DFT results

| Compound | Space group | Theory | Transverse acoustic velocity vT in polycrystalline form [km/s] | Debye temperature from elastic wave velocities [K] |
|---|---|---|---|---|
| Cu1 Se2 Y1 | #12 | DFT (PBEsol) | 2.205 | 260.8 |